Simulation summary

We ran VASP (HSE06 single points, Freysoldt) on the N–Si pair in polar HfO₂ with N on a 3-fold site for Δμ(O) = −1.8 eV and found that its relaxation energy of the first electron is 1.53 eV, its optical depth of the first electron is 2.31 eV and its correlation energy U is 0.424 eV.